{"compound": "Au3 Ti1 Zn2", "space_group": "P4/mmm", "system": "Cu at the Zn position, 1 in 8", "method": "PET-OMat-S (machine-learned potential)", "substitution energy E_sub [eV]": 0.30}
{"compound": "W3CrB4", "space_group": "P1", "system": "Se substituting for B (site 4 of 4), 1 in 16", "method": "r²SCAN+SOC", "remark": "doubtful: it includes the strain energy of another functional's geometry", "substitution energy E_sub [eV]": 5.22}
{"compound": "Mg5Zn3", "space_group": "P63/mcm", "system": "Sn substituting for Mg (8-fold site), 1 in 20", "method": "DFT-PBEsol", "substitution energy E_sub [eV]": 0.12}
{"compound": "ordered Zr0.375Ti0.625N", "space_group": "F222", "system": "B at the N position (site 2 of 5), 1 in 16", "method": "DFT (r2SCAN)", "substitution energy E_sub [eV]": 2.54}
{"compound": "S1 Se7 Sn3 Zr1", "space_group": "P1", "system": "Cl at the Se position (site 1 of 7), 1 in 14", "method": "rVV10", "substitution energy E_sub [eV]": -1.61}
{"compound": "Zn2GeO4", "space_group": "I41/amd", "system": "Bi substituting for Ge, 1 in 4", "method": "hybrid DFT (HSE06)", "remark": "doubtful: it includes the strain energy of another functional's geometry", "substitution energy E_sub [eV]": 3.64}
{"compound": "Ga6 Nb1 Ti1", "space_group": "P4/mmm", "system": "Pb at the Ga position (next to 8 Ga and 4 Nb), 1 in 24", "method": "DFT (r2SCAN)", "substitution energy E_sub [eV]": 2.34}
{"compound": "φ-Mn3Al10", "system": "Co at the Al position (12-fold site), 1 in 20", "method": "PET-OMat-S (machine-learned potential)", "substitution energy E_sub [eV]": 0.07}
{"compound": "Al12 W1", "space_group": "Im-3", "system": "Ge at the W position, 1 in 4", "method": "r²SCAN+SOC", "substitution energy E_sub [eV]": 2.59}
{"compound": "Ag2 Pd1 Y3", "space_group": "P4/mmm", "system": "Pt at the Pd position, 1 in 4", "method": "MACE-MPA-0 (machine-learned potential)", "substitution energy E_sub [eV]": -0.72}
{"compound": "V6WMo", "space_group": "Amm2", "system": "Ta substituting for Mo, 1 in 4", "method": "OFR2", "remark": "doubtful: it includes the strain energy of another functional's geometry", "substitution energy E_sub [eV]": 0.46}
{"compound": "wolframite-type ScTaO4", "space_group": "P2/c", "system": "Lu at the Ta position, 1 in 4", "method": "r²SCAN+rVV10", "substitution energy E_sub [eV]": 4.40}
{"compound": "Ti10Ga6C", "space_group": "P-31m", "system": "Zn substituting for Ga, 1 in 18", "method": "hybrid DFT (HSE06)", "substitution energy E_sub [eV]": 1.18}
{"compound": "corundum-type In2S3", "system": "Fe at the In position, 1 in 16", "method": "DFT (r2SCAN)", "remark": "doubtful: two programs disagree under PBEsol", "substitution energy E_sub [eV]": 1.21}
{"compound": "L12 MnNi3", "system": "Sc at the Ni position, 1 in 24", "method": "DFT-PBEsol", "substitution energy E_sub [eV]": -0.17}
{"compound": "Al1 Ge4 Hf2", "space_group": "P-4m2", "system": "Nb at the Hf position, 1 in 8", "method": "DFT (r2SCAN)", "substitution energy E_sub [eV]": 0.51}
{"compound": "As1 In1 S1", "space_group": "P21/m", "system": "Ge at the In position, 1 in 8", "method": "DFT-PBEsol", "substitution energy E_sub [eV]": 0.94}
{"compound": "Mn2 Ni5 Pt1", "space_group": "Pbam", "system": "Ga at the Pt position, 1 in 4", "method": "DFT-PBEsol", "substitution energy E_sub [eV]": -0.49}
{"compound": "Sc2ZnAl3", "space_group": "P63/mmc", "system": "Sn substituting for Zn, 1 in 6", "method": "r²SCAN+D3(BJ)", "substitution energy E_sub [eV]": 0.33}
{"compound": "Ga2 Mg3 Pd1 Y3", "space_group": "P31m", "system": "La at the Y position, 1 in 9", "method": "AM05", "remark": "doubtful: it includes the strain energy of another functional's geometry", "substitution energy E_sub [eV]": 0.33}
{"compound": "Au1 Ba1 Ge1", "space_group": "P213", "system": "Al at the Ge position, 1 in 8", "method": "SevenNet-l3i5 (machine-learned potential)", "substitution energy E_sub [eV]": 0.18}
{"compound": "Cu4 Si4 Y3", "space_group": "C2/m", "system": "Zn at the Cu position, 1 in 12", "method": "optB88-vdW", "remark": "doubtful: it includes the strain energy of another functional's geometry", "substitution energy E_sub [eV]": 0.11}
{"compound": "chalcopyrite CdGeP2", "space_group": "I-42d", "system": "Sn substituting for Ge, 1 in 8", "method": "MACE-MPA-0+D3(BJ) (machine-learned potential)", "substitution energy E_sub [eV]": 0.05}
{"compound": "Ge1 Ti3", "space_group": "Pm-3n", "system": "Sb at the Ge position, 1 in 8", "method": "DFT (r2SCAN)", "substitution energy E_sub [eV]": 0.12}